Simulation summary

Compound, Symmetry, Functional, Result
orthorhombic BaPd5Ga2, Immm, r2SCAN, mean Bader charge on barium atoms 1.28 e; mean Bader charge on palladium atoms -0.45 e; mean Bader charge on gallium atoms 0.47 e
monoclinic IrPt6Zn, C2/m, r2SCAN, mean Bader charge on iridium atoms 0.17 e; mean Bader charge on platinum atoms -0.16 e; mean Bader charge on zinc atoms 0.78 e
orthorhombic CaLaCuSe3, Pnma, r2SCAN+rVV10, mean Bader charge on calcium atoms 1.52 e; mean Bader charge on lanthanum atoms 1.81 e; mean Bader charge on copper atoms 0.29 e; mean Bader charge on selenium atoms -1.21 e
tetragonal Ag3Zn2Al, P4/mmm, r2SCAN, mean Bader charge on silver atoms -0.60 e; mean Bader charge on zinc atoms 0.30 e; mean Bader charge on aluminum atoms 1.20 e